HSE12s run on WSnS3Se [Imm2, orthorhombic], (110)-oriented surface, film thickness 15.3 Å finished: electronic density of states near the Fermi level (within about 0.2 eV) = 0.185 states/eV per atom